How well do first-principles methods describe Pu2C3-type Ce2C3?

Density
- lab: 6.9 g/cm³
- lab: 6.948 g/cm³ (X-ray)
- lab: 6.969 g/cm³ (X-ray density)
- lab: 6.97 g/cm³
- calculated, DFT-PBE: 7.06 g/cm³
- calculated, DFT-r2SCAN: 7.08 g/cm³

Formation energy
- lab: -176.6 kJ/mol, or -0.3661 eV/atom (formation enthalpy, cubic, 298 K)
- calculated, DFT-PBE: -0.254 eV/atom
- calculated, DFT-r2SCAN: -0.37 eV/atom

Debye temperature
- lab: 344 K (296 K, neutron diffraction)
- lab: 199 K
- calculated, DFT-r2SCAN: 436 K